With HSEsol, we obtain for C₃H₅N₉ (P1̄, triclinic) a CBM effective mass of 2.05 m₀.